Simulation summary

Bi2O2Se (I4/mmm), Sb_Se, 1 of 5 replaced | PW91 (remark: doubtful) | net spin moment of the cell 0.991 μB | largest spin moment on one atom 0.234 μB